compound; space group; system; functional; result
Li4MgGa2SnO8; C2/m; -; r²SCAN; net magnetic moment 0.00 μB/atom
SrMo₂O₇; P1̄; -; HSE06; calculated band gap 3.16 eV
K₂Ba(O₂)₂; C2/m; -; HSE06; volume 18.1 Å³/atom
ε-Cu₁₅Si₄; -; H interstitial; r²SCAN; "binding energy of one added H atom -0.59 eV; volume that one added H atom takes up 4.3 Å³; change of the cell's net moment with one H atom added 0.00 μB"
NiAlO₂(111) slab; C2/m; -; r²SCAN; ionization energy 4.45 eV
BiCuCl4; P21/c; (100) surface; r²SCAN; ionization energy 6.20 eV
TiReB₃(101) slab; Cmcm; -; PBEsol; surface energy 2.75 J/m2
rocksalt YN; -; H interstitial; the study of a defect (r²SCAN, against HSE06's band edges); defect's formation energy in mid-gap, under the growth that favours it 0.52 eV
Sc₂CI₂(0001) slab; P3̄m1; -; r²SCAN+rVV10; surface energy 0.15 J/m2
Pt3Cu4Be16Ge; R3m; -; r²SCAN; formation energy -0.31 eV/atom
Ba₂CdN₂; I4/mmm; -; r²SCAN; calculated band gap 0.62 eV
P₂O₃; P2₁; -; HSE06+D3; net magnetic moment 0.00 μB/atom